[ωB97X-D3(BJ)] gaseous MoOBr2⁻, doublet, anion of: dibromooxomolybdenum: ZPE correction = 0.120 eV
[ωB97X-D3(BJ)] gaseous Mo(CO)4(PMe3)⁻, doublet, anion of: tetracarbonyl(trimethylphosphine)molybdenum: ZPE correction = 4.015 eV
[ωB97X-D3(BJ)] gaseous SiCl3(NEt2)⁻, doublet, anion of: trichloro(diethylamino)silane: ZPE correction = 3.934 eV
[ωB97X-D3(BJ)] gaseous InH2(OEt), name: ethoxodihydridoindium: ZPE correction = 2.239 eV
[ωB97X-D3(BJ)] gaseous Ru(PF3)3, name: tris(trifluorophosphine)ruthenium (remark: a ground state's spin is unsure): ZPE correction = 0.892 eV
[ωB97X-D3(BJ)] gaseous GaH2(OtBu), name: (tert-butoxo)dihydridogallium: ZPE correction = 3.813 eV
[ωB97X-D3(BJ)] gaseous InCl2(Me-amd)⁻, doublet, anion of: dichloro(N,N'-dimethylacetamidinato)indium: ZPE correction = 3.601 eV
[ωB97X-D3(BJ)] gaseous Ta(OMe)2⁻, triplet, anion of: dimethoxotantalum (remark: a ground state's spin is unsure): ZPE correction = 2.225 eV
[ωB97X-D3(BJ)] gaseous Zn(OAc)⁺, singlet, cation of: (acetato)zinc: ZPE correction = 1.404 eV, lowest harmonic vibrational wavenumber = 30 cm-1, maximum harmonic wavenumber ν̃_max = 3215 cm-1
[ωB97X-D3(BJ)] gaseous InMe2(Me-amd)⁺, doublet, cation of: (N,N'-dimethylacetamidinato)dimethylindium: ZPE correction = 5.497 eV
[ωB97X-D3(BJ)] gaseous SiH3I⁻, doublet, anion of: iodosilane: ZPE correction = 0.602 eV, lowest harmonic vibrational wavenumber = 129 cm-1, maximum harmonic wavenumber ν̃_max = 2137 cm-1
[ωB97X-D3(BJ)] gaseous WH6, name: tungsten hexahydride: ZPE correction = 1.254 eV, lowest harmonic vibrational wavenumber = 685 cm-1, maximum harmonic wavenumber ν̃_max = 2163 cm-1
[ωB97X-D3(BJ)] gaseous IrOI⁻, doublet, anion of: iodooxoiridium (remark: a ground state's spin is unsure): ZPE correction = 0.078 eV
[ωB97X-D3(BJ)] gaseous Mo(O2CH)⁺, quintet, cation of: (formato)molybdenum: ZPE correction = 0.650 eV, lowest harmonic vibrational wavenumber = 302 cm-1, maximum harmonic wavenumber ν̃_max = 3174 cm-1
[ωB97X-D3(BJ)] gaseous BH2(OMe), name: methoxyborane: ZPE correction = 1.744 eV, lowest harmonic vibrational wavenumber = 127 cm-1, maximum harmonic wavenumber ν̃_max = 3148 cm-1
[ωB97X-D3(BJ)] gaseous MoHCl2⁻, quintet, anion of: dichlorohydridomolybdenum: ZPE correction = 0.182 eV
[ωB97X-D3(BJ)] gaseous ScCl3(NH3), name: amminetrichloroscandium: ZPE correction = 1.152 eV, lowest harmonic vibrational wavenumber = 50 cm-1, maximum harmonic wavenumber ν̃_max = 3602 cm-1
[ωB97X-D3(BJ)] gaseous CO⁺, doublet, cation of: carbon monoxide: ZPE correction = 0.144 eV, harmonic wave number ν̃_harm = 2324 cm-1
[ωB97X-D3(BJ)] gaseous Ru(CNMe), name: (methyl isocyanide)ruthenium: ZPE correction = 1.265 eV, maximum harmonic wavenumber ν̃_max = 3125 cm-1
[ωB97X-D3(BJ)] gaseous BCl2(OiPr)⁺, doublet, cation of: dichloro(isopropoxy)borane: ZPE correction = 2.791 eV
[ωB97X-D3(BJ)] gaseous InMePh, name: methyl(phenyl)indium: ZPE correction = 3.420 eV
[ωB97X-D3(BJ)] gaseous RuH2(CO)4⁻, doublet, anion of: tetracarbonyldihydridoruthenium: ZPE correction = 1.259 eV
[ωB97X-D3(BJ)] gaseous InCl2(dmp)⁻, doublet, anion of: dichloro(3-dimethylaminopropyl)indium: ZPE correction = 4.605 eV
[ωB97X-D3(BJ)] gaseous AlMe2(OEt)⁻, doublet, anion of: ethoxodimethylaluminium (remark: the ion is at best metastable): ZPE correction = 3.810 eV